Simulation summary

the reaction Ru(CH2CHCHCH2)(PhEt)* → Ru(CH2CHCHCH2)* + PhEt* on Ru(10-15) precovered with 1.2 PhEt per nm², 1.69 nm² cell, PhEt: ethylbenzene by r²SCAN+rVV10//rev-vdW-DF2 (remark: the same calculation in rev-vdW-DF2 missed its lab check on clean surfaces' barriers; the barrier may be too high, as the path starts above the reactants' lowest state; the saddle has no imaginary mode on a rigid slab) => apparent activation barrier, referenced to the gas-phase reactant -4.38 eV
the reaction HCl* → Cl* + H* on Al-terminated Al3Ti(110) precovered with 11.4 Cl per nm², 1.4 nm² cell by optB88-vdW//rev-vdW-DF2 (remark: the same calculation in rev-vdW-DF2 missed its lab check on clean surfaces' barriers; the layer has a lower arrangement that the search missed; the surface itself rearranges; counts from the reactant's rearranged layer; the top may be too high, as its layer is in a higher form than the reactant's; may include a further rebuilding of the surface) => apparent activation barrier, referenced to the gas-phase reactant 0.25 eV, ΔETS relative to the clean surface (gas-phase reference for both) 0.34 eV
reaction Mo(PhMe)2* → Mo(PhMe)* + PhMe* on Mo(110) precovered with 9.1 O per nm², 1.75 nm² cell by r²SCAN+rVV10//rev-vdW-DF2 (remark: the same calculation in rev-vdW-DF2 missed its lab check on clean surfaces' barriers; the barrier may be too high, as the path starts above the reactants' lowest state; the path may rise further; any barrier to entering the layer is left out; only an estimate, as no saddle converged) => apparent activation barrier, referenced to the gas-phase reactant -0.36 eV
reaction Ir(C2H4)2(Cp)* → Ir(cyclo[CCHCHCHCH])(C2H4)2* + H* on Ir(211) precovered with 5.5 H per nm², 1.82 nm² cell by RPBE//rev-vdW-DF2 (remark: the barrier may be far too high, as the path may not begin at the reactant's lowest pose) => apparent activation barrier, referenced to the gas-phase reactant 0.99 eV
reaction SiH3Cl* → SiH2Cl* + H* on Si-terminated NiSi2(111) precovered with 7.8 CO per nm², 1.15 nm² cell by RPBE//rev-vdW-DF2 (remark: the layer has a lower arrangement that the search missed; the surface itself rearranges; counts from the reactant's rearranged layer; the layer is metastable) => apparent activation barrier, referenced to the gas-phase reactant 1.60 eV, ΔETS relative to the clean surface (gas-phase reference for both) 0.84 eV
reaction Ni(EtCp)2* → Ni(cyclo[C(CHCH3)CHCHCHCH])(EtCp)* + H* on Ni/Si-terminated NiSi(111) precovered with 7.8 Ni per nm², 1.54 nm² cell by rev-vdW-DF2 (remark: this method missed its lab check on clean surfaces' barriers) => apparent activation barrier, referenced to the gas-phase reactant -1.80 eV
HF(ads) → F(ads) + H(ads) on Al/Ir-terminated IrAl(110) with a preadsorbed F coverage of 11.7 nm⁻², 1.02 nm² cell by RPBE//rev-vdW-DF2 (remark: the layer has a lower arrangement that the search missed; the surface itself rearranges; counts from the reactant's rearranged layer; the top may be too high, as its layer is in a higher form than the reactant's; may include a further rebuilding of the surface; any barrier to entering the layer is left out) => apparent activation barrier, referenced to the gas-phase reactant 0.58 eV
the reaction Si2Cl6* → 2 SiCl3* on Si-terminated CoSi2(111) precovered with 8.1 Cl per nm², 1.12 nm² cell by RPBE//rev-vdW-DF2 (remark: the barrier may be too high, as the path starts above the reactants' lowest state; the layer rearranges into a higher form than its reference, and a lower one may exist; only an estimate, as no saddle converged; further bonds break past the saddle) => apparent activation barrier, referenced to the gas-phase reactant 8.67 eV
the reaction Cu(dmap)2* → Cu(dmap)* + dmap* on Al/Cu-terminated θ-CuAl2(101), dmap: 1-dimethylamino-2-propoxide by optB88-vdW//rev-vdW-DF2 (remark: the same calculation in rev-vdW-DF2 missed its lab check; it probably has a faster way to split) => apparent activation barrier, referenced to the gas-phase reactant -4.15 eV
elementary step *H2O2 → 2 *OH on Rh(111) in the presence of 3.0 preadsorbed CH2CHCH2 species per nm², 1.01 nm² cell by r²SCAN+rVV10//rev-vdW-DF2 (remark: the same calculation in rev-vdW-DF2 missed its lab check on clean surfaces' barriers; any barrier to entering the layer is left out; the slab's lower magnetic state isn't used) => apparent activation barrier, referenced to the gas-phase reactant -0.66 eV
the reaction cyclo[C(CH3)(SiI3)CHCHCHCH]* → cyclo[C(CH3)(SiI2)CHCHCHCH]* + I* on Si-terminated ZrSi2(021) (axes c < a < b) by RPBE//rev-vdW-DF2 => apparent activation barrier, referenced to the gas-phase reactant 0.92 eV
SiH3N(CH3)2* → N(CH3)2* + SiH3* on Si-precovered (14.4 nm⁻²) Ru/Si-terminated CsCl-type RuSi(110), 0.97 nm² cell by RPBE//rev-vdW-DF2 => apparent activation barrier, referenced to the gas-phase reactant 0.94 eV